formula & space group & functional & remark & mixing energy relative to Al$_3$As$_2$Sb and Al$_3$As$_2$P in the Imm2 structure [meV/atom] \\
\hline
monoclinic Al$_6$As$_4$SbP & No. 8 & PBE+D3(BJ) & doubtful: it includes the strain energy of another functional's geometry & 8.975 \\